Calculated properties

diffusion of the pair of substitutional As and a vacancy on Si sites along the Σ3 (112)[1-10] symmetric tilt grain boundary in diamond-cubic Si, charge 0
functional: HSE06
remark: not checked against measurements
segregation energy relative to the same defect in bulk Si (negative = favorable): -0.84 eV